- isolated Pd adatom on the bare GaAs(110) surface, no reaction with the surface: rev-vdW-DF2 (remark: the same calculation in r2SCAN+rVV10 missed its lab check) Eb = E_slab + E_atom − E_slab+atom 3.58 eV
- a single Zn adatom on bare β-Si3N4(0001), unreacted with the surface: HSE06+D3(BJ)//r2SCAN+rVV10 (remark: the same calculation in r2SCAN+rVV10 missed its lab check; the intact adatom is only metastable; the surface is metastable, as it has a lower form) Eb = E_slab + E_atom − E_slab+atom 1.74 eV